Simulation summary

monoclinic Ra<sub>2</sub>CdO<sub>2</sub>Cl<sub>2</sub> (C2/m); r2SCAN+rVV10 shifted to the HSE06 gap; threshold energy for direct absorption of 1 per micrometer 4.93 eV; calculated onset energy in excess of the band gap E<sub>g</sub> 0.47 eV; threshold energy for direct absorption of 10 per micrometer 5.89 eV; absorption coefficient at 589 nm from direct transitions 0.00 per μm; limiting efficiency of a 0.5-micrometre-thick solar cell based on the direct absorption spectrum 0.0 %